Calculated properties

NiPd<sub>2</sub>O<sub>3</sub> [Pmm2] by r2SCAN+U -> magnetization M 0.03 μB/atom
NaSrSb [Pnma] by r2SCAN+rVV10 -> bulk modulus K 31 GPa